Mg4LiAg2 [R-3m], cell parameters taken from Mg4PdAg2 by PBEsol => density of electronic states g(E) within roughly 0.2 eV on either side of the Fermi level 0.358 states/eV per atom
TiZr4 [R-3m] by PBEsol => density of electronic states g(E) within roughly 0.2 eV on either side of the Fermi level 1.822 states/eV per atom, C11 122.9 GPa, C12 88.11 GPa, C13 77.04 GPa, C33 132.1 GPa, C44 7.42 GPa
TaMo2 [P4/mmm] by PBEsol => density of electronic states g(E) within roughly 0.2 eV on either side of the Fermi level 0.469 states/eV per atom, arithmetic mean of the Voigt and Reuss shear moduli 107.9 GPa, modulus of elasticity (Hill average) 284.2 GPa, C11 446.9 GPa, C12 163.3 GPa, C13 165.3 GPa
Rh2Cu3 [I4/mmm], at 8 GPa by r²SCAN => density of electronic states g(E) within roughly 0.2 eV on either side of the Fermi level 0.848 states/eV per atom, electron spin polarization in an energy window around E_F -42.25 %, highest spin magnetic moment among all atomic sites 0.716 μ_B
CoGe2 [Pnnm] by r²SCAN => density of electronic states g(E) within roughly 0.2 eV on either side of the Fermi level 0.411 states/eV per atom, unscreened plasma energy averaged over polarisation directions 4.683 eV, orientation-averaged ρλ product 13.35 10⁻¹⁶ Ω m², energy difference ΔE with respect to the I4/mcm phase 21.36 meV per atom
La2Pd2Sn [Immm] by HSE06 => density of electronic states g(E) within roughly 0.2 eV on either side of the Fermi level 0.245 states/eV per atom
Mg2ScZn6 [P6/mmm] by r2SCAN+D3(BJ)-ATM => density of electronic states g(E) within roughly 0.2 eV on either side of the Fermi level 0.454 states/eV per atom
Ca2Co3Au [R-3m], +2% biaxial strain in the (10-10) plane by HSE06 => density of electronic states g(E) within roughly 0.2 eV on either side of the Fermi level 0.252 states/eV per atom, electron spin polarization in an energy window around E_F 5.10 %, highest spin magnetic moment among all atomic sites 1.929 μ_B, strain energy E_s 5.490 meV per atom, mean biaxial stress (tension positive) 2.152 GPa
NiCu5 [P2/m] by BEEF-vdW => density of electronic states g(E) within roughly 0.2 eV on either side of the Fermi level 0.408 states/eV per atom
NbVC [P4/nmm] by PBEsol => density of electronic states g(E) within roughly 0.2 eV on either side of the Fermi level 0.429 states/eV per atom, arithmetic mean of the Voigt and Reuss shear moduli 156.1 GPa, modulus of elasticity (Hill average) 388.9 GPa, C11 463.4 GPa, C12 216.2 GPa, C13 126.7 GPa
La2AsTe [P4/mmm] by LDA => density of electronic states g(E) within roughly 0.2 eV on either side of the Fermi level 0.395 states/eV per atom, Fermi velocity averaged over the Fermi surface 6.710 10⁵ m/s
Zr3Hf2AlC2 [P3m1] by HSE06 => density of electronic states g(E) within roughly 0.2 eV on either side of the Fermi level 0.301 states/eV per atom
PdAuIn2 [P4/mmm] by LDA => density of electronic states g(E) within roughly 0.2 eV on either side of the Fermi level 0.276 states/eV per atom, Fermi velocity averaged over the Fermi surface 10.06 10⁵ m/s
ZnLi3 [I4/mmm], on the lattice of ZnAl3 by OFR2 => density of electronic states g(E) within roughly 0.2 eV on either side of the Fermi level 0.384 states/eV per atom, Fermi velocity averaged over the Fermi surface 8.403 10⁵ m/s
InGa [Fd-3m] by LDA => density of electronic states g(E) within roughly 0.2 eV on either side of the Fermi level 0.444 states/eV per atom
NbCu2 [Immm] by LDA (remark: doubtful: the k-mesh, or the interpolation on it, may be too coarse) => density of electronic states g(E) within roughly 0.2 eV on either side of the Fermi level 0.553 states/eV per atom, Fermi velocity averaged over the Fermi surface 3.888 10⁵ m/s